According to HSE06 on r²SCAN geometries, a Ga atom (bonded to 4 O; 3.91 Å from the defect) at an O vacancy holding one H (charge +1; as H on metal; the missing O was bonded to 1 In and 2 Ga; nearest metals Ga at 1.7 Å, Ga at 2.1 Å, In at 2.5 Å, Ga at 3.0 Å and Zn at 3.6 Å) in amorphous In-Ga-Zn oxide (In:Ga:Zn = 3:2:1) (remark: such values missed their lab check; a learned potential made the glass; the sign means little, as η is near 1) has a quadrupole coupling C_Q of ⁷¹Ga of 21.5 MHz. According to HSE06 on r²SCAN geometries, a Ga atom (bonded to 5 O; 3.53 Å from the defect) at an O vacancy with one H 4.1 Å away (charge -1; as H on metal; the missing O was bonded to 2 Ga and 1 Zn; the metals nearest to the vacant site are In at 2.0 Å, In at 2.1 Å, In at 2.4 Å, Ga at 2.8 Å and Ga at 3.5 Å) in a-InGaZnO$_4$ (remark: such values missed their lab check; a learned potential made the glass; it may ionize in a larger cell; metals trap two of the electrons, and in HSE06 such forms are almost never as stable as charge +1) has a quadrupole coupling C_Q of ⁷¹Ga of 30.8 MHz. At the LAK on r²SCAN geometries level, a Ga atom (bonded to 4 O at 1.83 to 1.92 Å) in amorphous Ga-Zn mixed oxide with a molar Ga-to-Zn ratio of 2:1 (defect-free, quenched sample 5) (remark: such values missed their lab check; a learned potential made the glass) shows a quadrupole coupling C_Q of ⁷¹Ga of -24.5 MHz. According to r2SCAN meta-GGA, a Ga atom (neighbours O at 1.83, 1.85 and 1.90 Å; H at 1.58 Å; nearest metal Ga at 3.01 Å; 1.58 Å from the defect) at an O vacancy holding two H (charge 0; as two H on metals; the missing O was bonded to 2 In and 2 Ga; nearest metals Ga at 2.0 Å, Ga at 2.0 Å, In at 2.6 Å, In at 2.6 Å and Ga at 3.5 Å) in amorphous In-Ga oxide (In:Ga = 2:1) (remark: such values missed their lab check; a learned potential made the glass) has a quadrupole coupling C_Q of ⁷¹Ga of 11.9 MHz and a field-gradient asymmetry η of 0.77.